Compound & Case & Theory & Remark & Result \\
\hline
clean Si(001)-(2×1) surface & band of the Ge-Si stretch of SiH2 bonded to Ge and Si (mixed with the motion of the slab's own bonds; one mode per cell) at the reacting site after the step Si2H6(g) → Si2H5* + H* (at the two atoms of one dimer (bare Si and bare Ge)), 2.4 nm² per periodic cell & GGA-PBEsol & not checked against measurements; the product may have lower forms & infrared intensity (per cell, field normal to the surface) 0.1 km/mol \\
β-Si₃N₄(0001) with 6.0 NH₂/nm² and 6.0 NH/nm² & band of the N-H stretch of NH bonded to two Si (the lower in wavenumber of 2 such; one mode per cell) at the reacting site after the step N-H* + Hf(OMe)4 → N-Hf(OMe)3* + MeOH, 1.5 nm² per periodic cell & GGA-PBEsol & not checked against measurements; the product may have lower forms; rough, from few k-points & infrared intensity (per cell, summed over both in-plane directions) 79 km/mol \\
OH-terminated amorphous SiO₂ (4.1 OH nm⁻²) & band of the antisymmetric C-H stretch of CH3 bonded to N (mixed with the antisymmetric C-H stretch of CH3 bonded to Si; the lower in wavenumber of 2 such; one mode per cell) at the reacting site before the step O-H* + O-SiMe2(NMe2)* → (O)2SiMe2* + HNMe2 (earlier: SiMe2(NMe2)2 binds at O-H and loses NMe2 as HNMe2), 1.5 nm² per periodic cell & r²SCAN+rVV10 & not checked against measurements; one small patch, and a learned potential made the glass & infrared intensity (per cell, field normal to the surface) 2.7 km/mol \\